Calculated properties

* Au₃Li (space group Pm3̄m, #221): r2SCAN meta-GGA formation energy -0.36 eV/atom
* RhAgRb₂Cl₆ (space group Fm3̄m, #225): r²SCAN+rVV10 formation energy -1.48 eV/atom
* AuK₆O₂I (space group Fm3̄m, #225): r²SCAN+rVV10 formation energy -1.12 eV/atom
* MoP4 (space group C2/c): r2SCAN meta-GGA formation energy -0.39 eV/atom
* HfAl₂ZnN₄ (space group P6₃mc, #186): r2SCAN meta-GGA formation energy -1.39 eV/atom
* BeCo₂Zr (space group Fm3̄m, #225): DFT (PBE) formation energy -0.24 eV/atom
* Sc₂CaTe₄ (space group R3̄m, #166): DFT (PBE) formation energy -1.30 eV/atom
* K2RhAs2 (space group Cmcm): DFT (PBEsol) formation energy -0.38 eV/atom